First-principles data

According to r2SCAN meta-GGA, Ba3MgO4 (space group #221) (remark: doubtful: the cell and its end members may not have kept one structure) has a ΔH_mix relative to MgO (Fm-3m) and BaO (Fm-3m) of 398.5 meV per atom.

At the DFT-LDA level, BaMg3O4 (space group Pm-3m) (remark: doubtful: the cell and its end members may not have kept one structure) shows a ΔH_mix relative to MgO (Fm-3m) and BaO (Fm-3m) of 703.3 meV per atom.